DFT results

A C atom (bonded to H and 2 O) of intact adsorbed HCOOH on amorphous Al2O3 with 7.2 F per nm² (coverage 0.90 per nm²) was studied in r2SCAN on r2SCAN+rVV10 geometries (remark: one small patch, and a learned potential made the glass; the surface is metastable, as it has a lower form; less sure, as electrons probably drifted into a level that the hole pulls down), where its Bader charge on core-ionised C, counting the hole's positive charge equals 0.59 e and its Bader electrons gained by the adsorbate upon core-hole creation (overestimates the charge transfer) equals 0.40. monoclinic (P21/c) Hf0.5Zr0.5O2 with Ba on 3.12% of the cation sites and compensating vacancies on 1.56% of the O sites (stress-free, one quasi-random Zr16Hf15BaO63 cell) was studied in r2SCAN+rVV10, where its volumetric mass density equals 7.858 g/cm3 and its effective polar phonon wavenumber equals 340 cm-1. Within DFT-r2SCAN, O vacancy with 2 added H atoms near the amorphous Al₂O₃/amorphous InGaZnO₄ interface (0.6 Å into the amorphous Al2O3 from interface 1) (remark: one site in one model; one charge is only metastable; the passivant doesn't stay bonded at the defect; the same calculation in HSE06 missed its lab check) is found to have a trap energy E_T − E_V for the +4/+2 transition, with respect to the a-InGaZnO₄ valence band of 1.82 eV. Within r2SCAN with semicore states, an O atom (bonded to 2 In and 1 Ga at 1.81 to 2.15 Å) in non-crystalline In–Ga–Zn oxide with [In]:[Ga]:[Zn] = 4:1:1 (defect-free, quenched sample 2) (remark: such values missed their lab check; a learned potential made the glass) is found to have a C_Q(¹⁷O) of 5.82 MHz.